[RPBE] GeBi2Te4, neutral antisite Te on the Bi sublattice (TeBi) in a sheet, supercell of 28 atoms at an in-plane biaxial strain of +1%, chemical potentials of the pure elements (remark: doubtful: it includes the strain energy of another functional's geometry): defect formation enthalpy ΔH_f = 1.4 eV
[PBE] monoclinic CoMoGe2(100) surface in P2_1, 4.8 Å thick film (remark: doubtful: it includes the strain energy of another functional's geometry): surface energy per unit area = 1.2 J m-2